Simulation summary

hexagonal La2O3 (P-3m1), F on O's site next to Si on La's site, charge +1, spin 1/2, on the O site with 6 La at a mean 2.73 Å, about C1 symmetry, nucleus: La with 7 O at 2.34 to 2.79 Å, 3.85 Å from the atom with the most spin by DFT-HSE06 (remark: hardly checked against measurements for such a metal; this charge is never the stable one; the cell is far too small for this state; the orbital term is left out, and may be large; the isotropic part lacks core polarization) → smallest-magnitude principal value of the ¹³⁹La hyperfine tensor 23.2 MHz, lanthanum-139 principal hyperfine constant A_2 (second largest in magnitude) 24.3 MHz, largest-magnitude principal value of the HFC tensor A(¹³⁹La) 24.5 MHz